{"formula": "Pb4Ta3Ti6C6Sb2", "sg": "No. 12", "case": "(001) slab", "xc": "r2SCAN", "adsorption energy of the undissociated H2O molecule with the r²SCAN meta-GGA [eV]": -0.12}
{"formula": "In8Sc7CaTe16", "sg": "No. 12", "xc": "r²SCAN+rVV10", "cell volume per atom [Å3/atom]": 30.1}
{"formula": "GaPt2GeSe8", "sg": "No. 10", "xc": "r2SCAN", "ΔH_f [eV per atom]": -0.38}
{"formula": "VInO3", "sg": "No. 62", "xc": "r²SCAN+U", "remark": "the magnetic order is undecided", "magnetic moment per atom [μB per atom]": 0.00}
{"formula": "NiCo2Er4Si3I", "sg": "No. 187", "xc": "r2SCAN", "remark": "4f levels left out", "calculated bandgap energy [eV]": 0.00}
{"formula": "TiSc2B5", "sg": "No. 63", "case": "(010) slab", "xc": "r2SCAN", "surface energy [J/m2]": 2.19}
{"formula": "wurtzite AlSb", "xc": "r²SCAN+rVV10", "magnetic moment per atom [μB per atom]": 0.00}
{"formula": "Pt3Th", "sg": "No. 221", "xc": "r2SCAN", "ΔH_f [eV per atom]": -1.12}
{"formula": "Ti14Sr17O45", "sg": "No. 25", "xc": "r²SCAN+U", "magnetic moment per atom [μB per atom]": 0.00}
{"formula": "W2HfO6", "sg": "No. 62", "case": "(101) slab", "xc": "r2SCAN", "surface energy [J/m2]": 1.75}
{"formula": "monoclinic BiSrO3", "case": "(010) slab, against: water", "xc": "G₀W₀@r²SCAN, with the vacuum from r²SCAN", "G0W0 ionization potential [eV]": 5.43, "G0W0 electron affinity [eV]": 4.19}
{"formula": "Hf3Tl4O12", "sg": "No. 2", "xc": "r2SCAN", "ΔH_f [eV per atom]": -2.15}
{"formula": "Li4Fe4V4O16H", "sg": "No. 1", "xc": "r²SCAN+U", "ρ_calc [g/cm3]": 3.74}
{"formula": "Hf2W2AlC3", "sg": "P63/mmc", "xc": "r2SCAN", "ΔH_f [eV per atom]": -0.55}
{"formula": "Ag2Tb5Sb", "sg": "No. 33", "xc": "r²SCAN+rVV10", "ρ_calc [g/cm3]": 8.86, "energy above the lowest-energy combination of other phases [meV per atom]": 73, "DOS at the Fermi level [per eV per atom]": 0.61}
{"formula": "CaGa2O4", "sg": "Pna21", "xc": "G₀W₀@r²SCAN (with r²SCAN's spin-orbit coupling added)", "calculated lowest direct G₀W₀ quasiparticle gap including SOC [eV]": 5.71, "calculated G0W0+SOC direct–fundamental gap difference [eV]": 0.00}
{"formula": "NiCo2W2TaB3", "sg": "No. 14", "case": "(012) slab, no spin", "xc": "LDA", "surface energy [J/m2]": 3.88}
{"formula": "TaSc2C2Br", "sg": "No. 164", "xc": "r2SCAN", "magnetic moment per atom [μB per atom]": 0.00}
{"formula": "ZrAs2", "sg": "No. 140", "xc": "r2SCAN", "shear modulus of elasticity [GPa]": 73, "modulus of elasticity [GPa]": 181}
{"formula": "ZnMgCa2As2Se", "sg": "No. 160", "xc": "HSE06", "calculated bandgap energy [eV]": 1.91}
{"formula": "Hf3TeSe", "sg": "No. 107", "xc": "PBEsol", "ΔH_f [eV per atom]": -0.80}
{"formula": "MgSr4SiTe2Se", "sg": "No. 129", "xc": "r²SCAN+rVV10", "bulk modulus B_0 [GPa]": 41}
{"formula": "Cu3B2O6", "sg": "Cmmm", "case": "(010) surface", "xc": "r²SCAN+U+rVV10", "surface energy [J/m2]": 0.88}
{"formula": "Ni", "sg": "Pm-3n", "xc": "PBEsol, harmonic", "PBEsol frequency of the lowest zone-center optical mode (imaginary given as negative) [1/cm]": 84, "PBEsol maximum zone-center phonon frequency without the nonanalytic term [1/cm]": 410, "PBEsol frequency of the softest cell-doubling mode (negative values denote imaginary modes) [1/cm]": -32, "largest imaginary phonon frequency from PBEsol (shown as negative, 0 if none) [1/cm]": -32, "upper edge of the PBEsol phonon spectrum [1/cm]": 411}